Simulation summary

Within r2SCAN+rVV10, an N atom (bonded to H and 2 Si) of intact adsorbed SiMe3(NHSiMe3) on F-terminated monoclinic HfO2(001) (7.6 bridging F/nm²) (adsorption density 0.95 nm⁻²) (remark: one of several forms of this termination; the surface is metastable, as it has a lower form) is found to have a bond length N-H of 1.02 Å, a bond length N-Si of 1.73 Å and a height above the adsorbate-free surface's top heavy atom of 2.7 Å.